{"compound": "low-density a-InGaZnO4 model with ρ = 4.75 g·cm⁻³", "system": "O atom (bonded to 2 Ga and 1 Zn at 1.82 to 1.95 Å), defect-free quenched configuration #2", "method": "r2SCAN with semicore states", "remark": "such values missed their lab check; a learned potential made the glass", "¹⁷O quadrupolar coupling constant C_Q [MHz]": 5.32}